At the r²SCAN level, orthorhombic Ba2RhPtIn6 (Immm) shows a worst-axis resistivity scaling figure of merit ρ0 × λ of 37.4 ×10⁻¹⁶ Ω m².
According to r²SCAN, Mn3Pd4Ge (I4/mmm) has a saturation magnetisation μ_0M_s of 0.45 T and a Fermi-level spin polarization of -20 %.
At the r²SCAN level, trigonal Y2CuAuGe2 (P3m1) shows a germanium 4s occupation number per atom of 1.4, a centroid of the occupied Ge 4s PDOS (EF = 0) of -9.41 eV, a germanium 4p occupation number per atom of 3.3 and a centroid of the occupied Ge 4p PDOS (EF = 0) of -3.23 eV.
At the r²SCAN level, monoclinic Zr4Fe2In5 (P2/m) shows a K0 of 94 GPa.
At the r2SCAN+rVV10 level, tetragonal Cs2NbOCl5 (I4mm) shows a conduction-band effective mass of 2.00 m_0.
At the r2SCAN+rVV10 level, KLiSnCl6 (P-31c) shows an electron density-of-states effective mass of 1.6 m_0, a CB effective density of states at room temperature of 5e+19 cm^-3, a CB1–CB2 separation of 0.00 eV, a hole eff. mass of 12 m_0, a hole density-of-states effective mass of 23 m_0 and a Nv at room temperature of 2.8e+21 cm^-3.
At the r2SCAN+U level, monoclinic CeYb(PO4)2 (C2) shows a Fermi-level spin polarization of 100 %.
At the r²SCAN level, monoclinic Li4RuSbO6 (C2) shows a conduction-band effective mass of 33.00 m_0.
At the r²SCAN level, orthorhombic HfFeGa (Amm2) shows a 44 component of the elastic stiffness tensor in Voigt notation of 98.4 GPa, a 55 component of the elastic stiffness tensor in Voigt notation of 71.0 GPa and a 66 component of the elastic stiffness tensor in Voigt notation of 68.8 GPa.
At the r²SCAN level, orthorhombic CaLaNiZn (Amm2) shows a Ca 3d PDOS at EF (states/eV/Ca atom) of 0.40, a La 5d PDOS at EF (states/eV/La atom) of 0.95, a La 4f PDOS at EF (states/eV/La atom) of 0.075, a Ni 3d PDOS at EF (states/eV/Ni atom) of 0.29 and a Zn 3d PDOS at EF (states/eV/Zn atom) of 0.006.
According to r²SCAN, rhombohedral Li3Pt2In3 (R3m) has a Pt 5d PDOS at EF (states/eV/Pt atom) of 0.24, an In 5s PDOS at EF (states/eV/In atom) of 0.065 and an In 5p PDOS at EF (states/eV/In atom) of 0.47.
At the HSE level, trigonal NaPuVBr6 (P-31c) shows a calculated energy band gap of 2.71 eV.